Calculated properties

Task: estimate the HSE06 on r2SCAN geometries result for a Zn atom (bonded to 3 O at 1.84 to 1.95 Å) in low-density a-InGaZnO₄ (ρ = 5.24 g/cm³) (defect-free, melt-quenched sample 5) (remark: such values missed their lab check; a learned potential made the glass).
Answer: ⁶⁷Zn NQCC (C_Q) 52.1 MHz